[r²SCAN-D4//PBE0-D3(BJ)] the gas-phase reaction LaCl2(NCO) → LaCl2 + NCO (remark: not checked against measurements): bond dissociation enthalpy at 298 K = 497.3 kJ/mol
[CCSD(T)//PBE0-D3(BJ)] gas-phase reaction Si(tBu)(NMe2)3 → Si(NMe2)3 + tBu: bond dissociation enthalpy at 298 K = 337.3 kJ/mol
[r²SCAN-D4//PBE0-D3(BJ)] gas-phase reaction IrCl4 → IrCl3 + Cl (remark: not checked against measurements; a ground state's spin is unsure): bond dissociation enthalpy at 298 K = 264.2 kJ/mol
[PBE0-D3(BJ)] gas-phase reaction Fe(CO)4(NCMe) → Fe(CO)4 + MeCN, NCMe: acetonitrile (remark: this method missed its lab check; a ground state's spin is unsure): bond dissociation enthalpy at 298 K = 92.3 kJ/mol, reaction entropy at 298 K and 1 bar = 173 J/(mol K)
[r²SCAN-D4//PBE0-D3(BJ)] the gas-phase reaction InMe2(OSiH3) → InMe2 + OSiH3 (remark: not checked against measurements): bond dissociation enthalpy at 298 K = 397.5 kJ/mol
[r²SCAN-D4//PBE0-D3(BJ)] gas-phase reaction Bi(NEt2)3 → Bi(NEt2)2 + NEt2 (remark: not checked against measurements): bond dissociation enthalpy at 298 K = 163.3 kJ/mol
[ωB97M(2)//PBE0-D3(BJ)] the gas-phase reaction InCl2(OSiH3) → InCl(OSiH3) + Cl (remark: not checked against measurements): bond dissociation enthalpy at 298 K = 361.1 kJ/mol
[r²SCAN-D4//PBE0-D3(BJ)] gas-phase reaction LaFCl2 → LaCl2 + F (remark: not checked against measurements): bond dissociation enthalpy at 298 K = 661.5 kJ/mol
[ωB97M(2)//PBE0-D3(BJ)] gas-phase reaction TaH4 → TaH3 + H (remark: not checked against measurements; spin-orbit coupling is treated only roughly): bond dissociation enthalpy at 298 K = 301.9 kJ/mol
[PBE0-D3(BJ)] gas-phase reaction SbMe2(NHtBu) → SbMe2 + NHtBu (remark: not checked against measurements): bond dissociation enthalpy at 298 K = 240.6 kJ/mol, reaction entropy at 298 K and 1 bar = 186 J/(mol K)
[PBE0-D3(BJ)] the gas-phase reaction MgCp(SMe) → MgCp + SMe (remark: not checked against measurements): bond dissociation enthalpy at 298 K = 304.5 kJ/mol, reaction entropy at 298 K and 1 bar = 133 J/(mol K)
[ωB97M-V//PBE0-D3(BJ)] gas-phase reaction YCl2(OSiMe3) → YCl2 + OSiMe3 (remark: not checked against measurements): bond dissociation enthalpy at 298 K = 564.7 kJ/mol, Gibbs energy of reaction at 298 K and 1 bar = 517 kJ/mol, Gibbs energy of reaction at 500 K and 1 bar = 481 kJ/mol, Gibbs energy of reaction at 700 K and 1 bar = 445 kJ/mol
[r²SCAN-D4//PBE0-D3(BJ)] gas-phase reaction TaF5(OMe2) → TaF5 + Me2O (remark: not checked against measurements): bond dissociation enthalpy at 298 K = 101.1 kJ/mol
[ωB97M(2)//PBE0-D3(BJ)] the gas-phase reaction MoI → Mo + I: bond dissociation enthalpy at 298 K = 257.8 kJ/mol
[r²SCAN-D4//PBE0-D3(BJ)] gas-phase reaction Ti(CF3)(OMe)3 → Ti(CF3)(OMe)2 + OMe (remark: not checked against measurements; a species has a lower, rearranged form): bond dissociation enthalpy at 298 K = 405.0 kJ/mol
[ωB97M(2)//PBE0-D3(BJ)] gas-phase reaction Co(dmae)2 → Co(dmae) + dmae, dmae: 2-dimethylaminoethoxo (remark: not checked against measurements; far from the other functionals): bond dissociation enthalpy at 298 K = 513.0 kJ/mol